Calculated properties

[rev-vdW-DF2//r2SCAN+rVV10] monoclinic HfO₂(1̄11) hydroxylated to 2.3 OH/nm² at terminal sites and 2.3 OH/nm² at bridging sites, reaction O-H* + HfCl4 → O-HfCl3* + HCl at a full inhibitor layer of (dimethylamino)trimethylsilane (bound by SiMe3(NMe2) + H* → SiC3H9* + C2H7N; 3.1 per nm²), less one molecule per cell,, 1.31 nm² surface unit cell (remark: not checked against measurements; from a constrained structure, not a true saddle; the reference layer relaxed to a lower form): transition-state energy (relative to the separated reactants) = -0.67 eV, activation barrier (from the adsorbed state) = 1.30 eV, shift of the transition-state energy by the inhibitor (inhibited less uninhibited surface, each at its best site) = 1.29 eV
[optB88-vdW//r2SCAN+rVV10] bare Cu(111), reaction Ru(tmm)(CO)3 → Ru(tmm)(CO)2* + CO* (Ru(tmm)(CO)3 = tricarbonyl(trimethylenemethane)ruthenium) at a full inhibitor layer of isopropanol (bound by iPrOH → C3H7O* + ½ H2; 3.4 per nm²), 1.48 nm² cell (remark: not checked against measurements; the inhibitors move aside, over an unknown barrier; the top may be a constrained point on the way into the layer): transition-state energy (relative to the separated reactants) = 0.79 eV, shift of the transition-state energy by the inhibitor (inhibited less uninhibited surface, each at its best site) = 0.83 eV
[r2SCAN+rVV10] clean W(110) surface, reaction SiH3(NiPr2) → SiH2(NiPr2)* + H* (SiH3(NiPr2) = (diisopropylamino)silane) at a full inhibitor layer of butanethiol (bound by BuSH → C4H9S* + ½ H2; 6.1 per nm²), less one molecule per cell,, 1.48 nm² surface unit cell (remark: not checked against measurements; the reference layer relaxed to a lower form; the top may be a constrained point on the way into the layer): transition-state energy (relative to the separated reactants) = 0.63 eV
[rev-vdW-DF2//r2SCAN+rVV10] clean (100) surface of TiN, reaction Mo(cht)(CO)3 → C10H7MoO3* + H* (by C-H scission, on the surface's metal atoms; Mo(cht)(CO)3 = tricarbonyl(cycloheptatriene)molybdenum) at a full inhibitor layer of pyridine (bound by pyridine → C5H4N* + ½ H2; 4.5 per nm²), 1.78 nm² surface unit cell (remark: not checked against measurements; a higher saddle may lie on the way): transition-state energy (relative to the separated reactants) = 2.78 eV, shift of the transition-state energy by the inhibitor (inhibited less uninhibited surface, each at its best site) = 2.95 eV